Within r2SCAN, Mg$_2$HgCdS$_4$ [I-42m] is found to have a computed E$_g$^dir of 2.03 eV.